Calculated properties

According to DFT-r2SCAN, the tetragonal CuPd3Sc4 (103) surface (space group P4/mmm) (remark: perhaps lowered by a distortion) has a surface energy of 1.4 J/m2.